Simulation summary

Ti$_2$Pd$_9$Al in P4/mmm, No. 123, Pb-for-Al substitution ($\mathrm{Pb_{Al}}$), 1/4 substitution | PET-OMat-S (machine-learned potential) | substitutional energy: 1.62 eV
IrCo14Pt in P4/mmm, neutral Co vacancy (site 1 of 5), 32-atom cell, from the pure elements | PET-OMat-S (machine-learned potential) | energy of formation: 1.81 eV
CoNiGe$_2$ in Pmn2$_1$, No. 31 | AM05 (remark: doubtful: it includes the strain energy of another functional's geometry) | formation energy from the elements: -0.28 eV per atom
V$_5$Pd$_7$ in C2/m, No. 12, (100) surface, 12.2 Å thick | r²SCAN (remark: doubtful: the cells may be in different spin or electronic states, so their differences needn't come from the stated change) | workfunction: 4.41 eV
RuIr6Ni in P4/mmm, neutral Ru-on-Ni antisite, 32-atom cell | HSE | average DOS within approximately ±0.4 eV of the Fermi level: 0.733 states/eV per atom
Cs$_2$NiH$_4$ in I4/mmm, No. 139 | GGA-PBEsol | V/N: 22.0 Å^3/atom
W$_2$Mo$_8$Cr in C2/m, No. 12, (100) surface, 7.6 Å thick | HSE12 | average DOS within approximately ±0.2 eV of the Fermi level: 0.552 states/eV per atom
MgCd2Hg4Te7 in Cm, Se substituting for Te (next to 3 Cd and 1 Hg), 1 in 21 | GGA-PBEsol | substitutional energy: -0.24 eV